Computed values

Formula & Space group & Case & Method & Remark & Result \\
\hline
Dy2O3 & Ia-3 & vanadium (V, which isn't a vacancy) on Dy's site, on the 24d site with 6 O neighbours at a mean 2.28 Å & DD-RSH-CAM & less sure for a partly filled d or f shell; the host's gap may be too wide; this method missed its lab check & (2+/+) defect level above the top of the valence band 2.12 eV; (2+/+) defect level below the bottom of the conduction band 4.60 eV; (+/0) defect level above the top of the valence band 3.02 eV; (+/0) defect level below the bottom of the conduction band 3.70 eV; (0/-) defect level above the top of the valence band 5.34 eV; (0/-) defect level below the bottom of the conduction band 1.38 eV \\
monoclinic ZrO2 & P21/c & Cl on O's site next to Ta on Zr's site, charge +1, spin 1/2, on the O site with 3 Zr at a mean 2.09 Å, about C1 symmetry, nucleus: Zr with 7 O at 2.04 to 2.25 Å, 3.34 Å from the atom with the most spin & HSE06 hybrid DFT & - & net unpaired spin inside the atomic Voronoi polyhedron 0.013 electrons; s-projected spin magnetization within the atom's PAW sphere 0.003 electrons; d-projected spin magnetization within the atom's PAW sphere 0.009 electrons \\